First-principles data

Formula & Space group & System & Method & Remark & Result \\
\hline
gas-phase ion-pair formation e⁻ + dmamp → (CH3)2NCH2C(O)CH3⁺ + CH3⁻ + e⁻ & - & parent molecule: 1-dimethylamino-2-methyl-2-propoxyl radical & r2SCAN-D4//ωB97X-D3(BJ) & not checked against measurements & minimum energy thermochemically required for the reaction at 0 K 7.72 eV \\
reaction Si3H8* → SiH3SiH2* + SiH3* on Si-terminated C54-TiSi2(111) precovered with 10.3 Cl per nm² & - & 1.36 nm² surface supercell & RPBE//rev-vdW-DF2 & the surface itself rearranges; the layer rearranges into a higher form than its reference, and a lower one may exist; the layer rearranges into a lower form than its reference; the layer has a lower arrangement that the search missed; the saddle has no imaginary mode on a rigid slab; counts from the reactant's rearranged layer; the top may be too high, as its layer is in a higher form than the reactant's; may include a further rebuilding of the surface & activation barrier for the back reaction starting from separately adsorbed products 1.84 eV \\
substitutional Mg impurity at a lattice site 4.7 Å beneath the (111) surface of Al & - & - & rev-vdW-DF2 & this method missed its lab check on pure metals & substitutional formation energy E_form (Mg supplied by solid magnesium, Al removed to solid aluminum) 0.06 eV \\
O-adsorbed monolayer MoS₂ at a coverage of 0.7 O nm⁻² & - & surface unit cell of 1.40 nm² & r2SCAN+rVV10 & - & mean Bader charge of added O bonded to 1 S -1.22 e; average O–S bond length of added O bonded to 1 S 1.472 Å \\
bare Si₀.₇₅Ge₀.₂₅(001)-2×1 surface, epitaxially strained to silicon (−1.0%) & - & reaction Si2H6(g) → Si2H5* + H* (dissociative adsorption; Si2H5 goes to the Ge atom and H to the Si atom) at the two atoms of one dimer (bare Si and bare Ge), surface cell area 2.36 nm² & rev-vdW-DF2//r2SCAN+rVV10 & not checked against measurements; one random arrangement of the alloy & adsorption energy of the reactant before it reacts (negative values mean binding) -0.59 eV; product energy referenced to the separated reactants -1.85 eV \\
GaAuCa & Pnma, No. 62 & r2SCAN-relaxed structure, b < a < c & r2SCAN + Boltzmann transport with a constant relaxation time & this method missed its lab check on Hall coefficients for a constant mean free path; the mean Hall coefficient's sign depends on the scattering that is assumed & 295 K ordinary Hall coeff. (low field, B along a, − for electrons, + for holes) 4.43 ×10⁻¹⁰ m³/C; initial slope dρ_H/dB of the ordinary Hall resistivity for B ∥ b at 295 K (negative if electron-like) -2.61 ×10⁻¹⁰ m³/C; ordinary weak-field Hall coefficient at 295 K with the field along the c axis (negative for electron-like carriers) 0.804 ×10⁻¹⁰ m³/C; ordinary ⟨R_H⟩ (295 K, B → 0, orientation average) 0.876 ×10⁻¹⁰ m³/C \\
free pair of neutral lithium and cesium atoms & - & lowest state found, E(AB) − E(A) − E(B) & scalar-relativistic Hartree-Fock & not checked against measurements & interatomic potential energy U(r) at r = 2.4 Å 1.518 eV; interatomic potential energy U(r) at r = 2.6 Å 1.083 eV; interatomic potential energy U(r) at r = 2.8 Å 0.731 eV; interatomic potential energy U(r) at r = 3 Å 0.458 eV \\
low-density amorphous structure of InGaZnO₄ at 5.24 grams per cubic centimetre & - & Ga atom (bonded to 4 O; 2.77 Å from the defect) at an O vacancy holding one H (charge -1; as H on metal; the missing O was bonded to 2 Ga and 1 Zn; nearest metals Ga at 1.8 Å, Zn at 2.0 Å, Ga at 2.8 Å, Zn at 3.1 Å and Zn at 3.6 Å) & DFT (r2SCAN) & not checked against measurements; a learned potential made the glass; it may ionize in a larger cell; metals trap two of the electrons, and in HSE06 such forms are almost never as stable as charge +1; without the cell's charged background, about 0.2 eV higher per unit of positive charge; with the core hole its sign may differ & Ga 1s XPS binding energy shift (initial-state approximation) referenced to the mean of all Ga sites in the defect-free film 0.28 eV; initial-state ΔBE(Ga 1s) vs. the same atom without the defect 0.26 eV \\
Mg-Ge co-doped wurtzite AlN with 16.7% Mg and 16.7% Ge on the cation sites & - & zero external stress, random alloy modelled by one Al₃₂Mg₈Ge₈N₄₈ SQS, no domain walls & hybrid DFT (HSE06) & not checked against measurements & elastic stiffness constant C11 360 GPa; elastic stiffness constant C12 129 GPa; elastic stiffness constant C13 101 GPa; elastic stiffness constant C33 342 GPa; elastic stiffness constant C44 107 GPa \\
C2H4 adsorbed on Si-terminated NiSi2(111) & - & - & detailed balance with unit sticking on optB88-vdW//rev-vdW-DF2 & the same calculation in rev-vdW-DF2 missed its lab check on binding energies & log₁₀ of the desorption rate coefficient in s⁻¹ at 200 °C 5.3; log₁₀ of the desorption rate coefficient in s⁻¹ at 300 °C 7.3; log₁₀ of the desorption rate coefficient in s⁻¹ at 400 °C 8.7 \\
monoclinic (P21/c) HfO2 with Mg on 3.12% of the cation sites and compensating vacancies on 1.56% of the O sites & - & clamped to the polar phase's (111) plane at +1% biaxial strain, in its own lowest orientation, one quasi-random Hf31MgO63 cell & HSE06 on r2SCAN+rVV10 geometries & not checked against measurements & energy relative to the polar o-phase (Pca2_1) film 38.4 meV per formula unit \\
β-Si₃N₄(0001) with 6.0 × 10¹⁴ cm⁻² OH and 6.0 × 10¹⁴ cm⁻² NH & - & reaction O-H* + HfCp2Cl2 → O-Hf(C5H5)2Cl* + HCl (HfCp2Cl2 = dichlorobis(cyclopentadienyl)hafnium), 1.50 nm² surface unit cell & r2SCAN+rVV10 & not checked against measurements; the slab has a lower form & ΔE_r for forming the adsorbed products from the non-interacting reactants -0.25 eV; ΔE, separated reactants → separated products 0.11 eV; reaction energy between isolated reactants and isolated products, surface annealed -0.30 eV; energy required to desorb the gaseous product 0.36 eV \\
clean (110) surface of tungsten & - & reaction HfI4 → HfI3* + I* at a full inhibitor layer of aniline (bound by aniline → C6H6N* + ½ H2; 2.0 per nm²), less one molecule per cell,, 1.48 nm² surface unit cell & r2SCAN+rVV10 & not checked against measurements; from a constrained structure, not a true saddle & apparent activation energy relative to the separated reactants -4.75 eV; transition-state energy difference between the inhibited and uninhibited surfaces (inhibited − uninhibited, each at its best site) 0.45 eV \\
Si0.5Ge0.5(100)-(2×1), with one H on each dimer atom & - & etch step (*Ge)2SiF2 + HF(g) + H2O(g) → (*Ge)SiF3 + *GeH + H2O(g) (HF breaking the Si-Ge back bond, with H2O as the proton's relay; once the site has reacted with 1 HF), at a site where one Si atom starts bonded to F at 1.60, F at 1.60, Ge at 2.37, Ge at 2.37 Å, 1.22 nm² cell & RPBE//r2SCAN+rVV10 & r2SCAN+rVV10 missed its lab check on barriers; a higher saddle may lie on the way; one random arrangement of the alloy; the saddle covers only a later part of the step; the saddle covers only part of the step & reverse barrier from the adsorbed products 1.49 eV \\
gas-phase reaction Hf(OEt)4 → Hf(OH)(OEt)3 + C2H4 & - & - & PBE0-D3(BJ) & not checked against measurements & one-step activation enthalpy at 298 K 271.2 kJ/mol; entropy of activation at 298 K and 1 bar (one step) -2 J/(mol K) \\
free pair of neutral germanium and tungsten atoms & - & lowest-energy electronic solution found, head-on encounter, energy as E_CM & scalar-relativistic ωB97M-V & not checked against measurements; lacks spin-orbit coupling, which matters here & minimum internuclear distance at a collision energy of 1 eV 1.863 Å; minimum internuclear distance at a collision energy of 3 eV 1.775 Å; minimum internuclear distance at a collision energy of 10 eV 1.605 Å; minimum internuclear distance at a collision energy of 30 eV 1.392 Å; minimum internuclear distance at a collision energy of 100 eV 1.127 Å \\